Computed values

At the optB86b-vdW level, RhSr2Ge [R3m, No. 160] shows a formation energy of -0.53 eV/atom.
According to DFT-r2SCAN, Ir2PbO6 [P-31m, No. 162] has a volume of 13.5 Å³/atom.
According to DFT-r2SCAN, AgPd5Te [P4/mmm, No. 123] has a density of 10.60 g/cm³, an energy above competing phases of 3 meV/atom, a cohesive energy of 3.85 eV/atom and a states at Fermi level of 0.38 per eV per atom.
At the r2SCAN+rVV10 level, a (10-14) slab of InCdSbTe [R3m, No. 160] shows a surface energy of 0.57 J/m2.
According to r2SCAN+rVV10, a (001) slab of Ag2KSbS4 [I-42m, No. 121] has a surface energy of 0.31 J/m2.
According to optB86b-vdW, 1T-MoS2 [P-3m1, No. 164] has a computed band gap of 0.00 eV.
At the r2SCAN, for the best-conducting or the mean polarisation level, CuIrLa2 [P2_1/m, No. 11] (remark: above a zero of ε1 at 1.81 eV that is too damped to count) shows an energy of the lowest plasmon for the best-conducting or the mean polarisation of 12.01 eV.
According to strained cells' stresses (r2SCAN+rVV10), InZnAgTe3 [Cm, No. 8] has a longitudinal modulus, as AMSET was given it of 68 GPa.